{"formula": "diamond cubic Si", "case": "pair made of a H interstitial and an O interstitial, charge +1, Cs symmetry, local vibrational mode: the 4th highest of 4", "xc": "r2SCAN", "ω_harm [cm-1]": 662, "harmonic vibrational frequency with ¹⁸O substituted for ¹⁶O at the defect O atom [cm-1]": 655}